Calculated properties

Formula & Symmetry & System & Functional & Density of states within about 0.2 eV of the Fermi energy [states/eV per atom] & Orientationally averaged unscreened plasma frequency [eV] & ħω_p,ab [eV] & c-axis Drude plasma frequency [eV] & Directionally averaged resistivity–mean free path product [10⁻¹⁶ Ω m²] & ρλ figure of merit for basal-plane transport [10⁻¹⁶ Ω m²] \\
\hline
Ta2WAl3 & R-3m & on the lattice of Hf2WAl3 & r2SCAN meta-GGA & 0.613 & 3.857 & 3.889 & 3.791 & 13.88 & 13.82 \\